Simulation summary

DFT-r2SCAN predicts that RbKMgGeO4 (I-4) has a density ρ of 3.661 g/cm3, a ⟨d_NN⟩ of 2.051 Å, a cell length a of 5.732 Å, a c of 7.883 Å, an average nearest-neighbor distance around K (CN = 4) of 2.870 Å and an average nearest-neighbor distance around Rb (CN = 4) of 2.796 Å.